crystal; symmetry; case; theory; remark; formation enthalpy [eV/atom]
YAlN2; P3m1; -; DFT (PBE); doubtful: it includes the strain energy of another functional's geometry; -1.2
TiZrSe₃Te; -; 2D sheet; DFT (r2SCAN); doubtful: it includes the strain energy of another functional's geometry; -1.3